{"compound": "La2H2ClI3", "space_group": "P3m1", "system": "on the lattice of Y2H2ClI3", "method": "HSE06+D3", "lowest optical phonon at the zone centre (negative if imaginary) [cm⁻¹]": 14.61}
{"compound": "Ga2MgGeN4", "space_group": "I-42m", "method": "r²SCAN", "volume [Å³/atom]": 12}
{"compound": "CaPbTe2 (calcium lead telluride)", "space_group": "P4/mmm", "method": "DFT-LDA", "elastic Debye temperature [K]": 209.2}
{"compound": "VS2 (vanadium sulfide)", "space_group": "R3m", "system": "under uniaxial strain of -1.2% in the [1-100] direction", "method": "DFT-LDA", "density of states within about 0.2 eV of the Fermi level [states/eV per atom]": 1.012, "mean Fermi velocity [10⁵ m/s]": 1.979, "largest spin moment on one atom [μB]": 0.000}
{"compound": "GaRbGeBr2Cl4", "space_group": "C2", "method": "GGA-PBEsol", "mean distance from Br to its 2 nearest neighbours [Å]": 2.664, "mean distance from Cl to its 2 nearest neighbours [Å]": 2.512}
{"compound": "La3Y3Li3Mg2Al", "space_group": "Imm2", "method": "MACE-MPA-0 (machine-learned potential)", "shear modulus (Hill average) [GPa]": 20.62, "Young's modulus (Hill average) [GPa]": 50.94, "Poisson's ratio (Hill average)": 0.235, "longitudinal speed of sound in a polycrystal [km/s]": 3.914, "transverse speed of sound in a polycrystal [km/s]": 2.304, "elastic Debye temperature [K]": 251.0}
{"compound": "Ag2AuAsSe4", "space_group": "I-4", "method": "r²SCAN", "energy of formation [eV/atom]": 0.0}
{"compound": "Hf3CO2", "space_group": "Immm", "system": "keeping the Hf3CN2 lattice", "method": "GGA-PBEsol", "density of states within about 0.2 eV of the Fermi level [states/eV per atom]": 0.326}
{"compound": "AuCsICl", "space_group": "Cm", "method": "GGA-PBEsol", "static permittivity": 4}
{"compound": "Cu-Ag-In compound Cu3AgIn2", "space_group": "P1", "method": "r²SCAN", "energy of formation [eV/atom]": 0.0}
{"compound": "V2S3 (vanadium sulfide)", "space_group": "R-3c", "system": "pressure: 4 GPa", "method": "PET-MAD-S 1.6 (machine-learned potential)", "remark": "without LO-TO splitting", "top optical phonon [cm-1]": 454}
{"compound": "WC-type NbN", "space_group": "P-6m2", "method": "rev-vdW-DF2", "density of states within about 0.4 eV of the Fermi level [states/eV per atom]": 0.156}
{"compound": "CaAlGaSe4 (calcium aluminum gallium selenide)", "space_group": "Ama2", "method": "GGA-PBEsol", "energy of formation [eV/atom]": -1.1}
{"compound": "In4Ga3As7 (indium gallium arsenide)", "space_group": "R3m", "method": "GGA-PBEsol", "volume [Å³/atom]": 26}
{"compound": "Pt7Ga", "space_group": "Fm-3m", "method": "PET-OMat-S (machine-learned potential)", "remark": "without LO-TO splitting", "top optical phonon [cm-1]": 195}
{"compound": "Ta-Li compound Ta2Li", "space_group": "P21/m", "system": "pressure: 5 GPa", "method": "HSE", "theoretical band gap [eV]": 0.0}